{"formula": "t-HfO2", "case": "electron transport", "xc": "PBEsol on HSE06 bands", "300 K drift mobility [cm² V⁻¹ s⁻¹]": 21, "density-of-states-weighted mobility at 300 K [cm² V⁻¹ s⁻¹]": 20, "diffusivity at 300 K [cm²/s]": 0.54, "momentum scattering time (300 K) [fs]": 11, "acoustic phonon contribution to resistivity (to the nearest 5%)": 5, "m*_cond(300 K) [m0]": 0.91}